Compound & Space group & System & Method & Remark & Result \\
\hline
monoclinic HfO2 & P21/c & S on O's site next to Ti on Hf's site, charge +1, spin 1/2, on the O site with 3 Hf at a mean 2.08 Å, about C1 symmetry, nucleus: S with 1 O at 2.27 Å, 1 Ti at 2.32 Å and 3 Hf at 2.49 to 2.87 Å, part of the defect and with the most spin & PBEsol on HSE06 geometries & this charge is never the stable one; the isotropic part lacks core polarization & isotropic ³³S hyperfine coupling a 39.7 MHz; axial ³³S hyperfine coupling b (A∥ = a + 2b) 47.8 MHz \\
H/Si(110) (initially one H atop each surface Si) with 3.2 × 10¹⁴ cm⁻² of added HF & - & recoil ejection of SiH2F from the surface, single trajectory, recoil energy 5.3 eV, whole SiH$_2$F group kicked along the outward surface normal, 1 Si–Si bond to the surface, group's Si atom 0.95 Å below the topmost atom, 1.25 nm² cell, 0 K & r²SCAN molecular dynamics & - & kinetic energy of the SiH2F along the normal (at 148.3 fs) 0.39 eV \\